DFT results

Q: What does DD-RSH-CAM give for a N dopant on an O site in Li4TaNb3O12 (R3, no. 146) (Wyck. 9b, frac. coords. 0.01 0.38 0.97)?
A: The transition level ε(3+/2+) measured from the VBM is 2.83 eV and the transition level ε(3+/2+) measured down from the CBM is 3.42 eV.

Q: What does DFT-HSE06 give for Ga on Cd's site next to a vacancy of Cd in zinc-blende CdTe (F-43m)?
A: The transition level ε(+/-) measured from the VBM is 0.33 eV and the transition level ε(+/-) measured down from the CBM is 1.18 eV.